First-principles data

Task: estimate the DFT (PBEsol) result for GaInP₂ [P3m1, No. 156] ([112̄0] axis strained uniaxially by +2%).
Answer: lattice constant a 3.988 angstrom, lattice constant c 13.15 angstrom, density 4.459 g/cm^3, mean nearest-neighbour distance 2.422 angstrom, d_min(P–first shell) 2.359 angstrom and longest P bond length in the first coordination shell 2.549 angstrom

Task: estimate the DFT-LDA result for InN₃Sc₂ [C2/m, No. 12].
Answer: lattice constant a 10.54 angstrom, lattice constant b 3.185 angstrom, lattice constant c 9.040 angstrom, density 5.997 g/cm^3, mean nearest-neighbour distance 2.204 angstrom and angle β between the conventional lattice vectors a and c 115.7 degrees

Q: What does DFT (PBEsol) give for Pb5S3Te2 [R-3m] (+0.8% biaxial strain in the (0001) plane)?
A: The lattice constant a is 4.359 angstrom, the lattice constant c is 52.43 angstrom, the density is 8.011 g/cm^3, the mean nearest-neighbour distance is 3.022 angstrom, the d_min(Te–first shell) is 3.195 angstrom and the longest Te bond length in the first coordination shell is 3.198 angstrom.

Task: estimate the r2SCAN meta-GGA result for C₆Ta₄TiW [C2/m, No. 12].
Answer: lattice constant a 5.425 angstrom, lattice constant b 9.397 angstrom, lattice constant c 5.425 angstrom, density 13.09 g/cm^3, mean nearest-neighbour distance 2.200 angstrom and angle β between the conventional lattice vectors a and c 109.5 degrees

Q: What does DFT (PBEsol) give for FeCo7 [P-6m2]?
A: The lattice constant a is 4.910 angstrom, the lattice constant c is 3.997 angstrom, the density is 9.320 g/cm^3, the mean nearest-neighbour distance is 2.448 angstrom, the d_min(Fe–first shell) is 2.454 angstrom and the longest Fe bond length in the first coordination shell is 2.455 angstrom.

Q: What does DFT (PBE) give for BaCoSi [P2₁/c, No. 14]?
A: The lattice constant a is 12.35 angstrom, the lattice constant b is 6.631 angstrom, the lattice constant c is 7.465 angstrom and the angle β between the conventional lattice vectors a and c is 99.40 degrees.

Q: What does DFT (PBE) give for Ga₂InSb₃ [P6₃mc, No. 186]?
A: The lattice constant a is 4.482 angstrom, the lattice constant c is 22.19 angstrom, the density is 5.328 g/cm^3 and the mean nearest-neighbour distance is 2.726 angstrom.

When unstrained TiS2 (CdI2 type, P-3m1) is measured, a = 3.407, c = 5.695 Å (single crystal, X-ray diffraction). When unstrained TiS2 (P-3m1) is measured, the density is 3.21 g/cm³ (polycrystal).
Task: estimate the PBE+D3(BJ) result for TiS₂ (titanium(IV) sulfide) [P3̄m1, No. 164] (+1.5% isotropic strain within the (0001) plane).
Answer: lattice constant a 3.407 angstrom, lattice constant c 5.479 angstrom, density 3.376 g/cm^3, mean nearest-neighbour distance 2.420 angstrom, d_min(S–first shell) 2.420 angstrom and longest S bond length in the first coordination shell 2.420 angstrom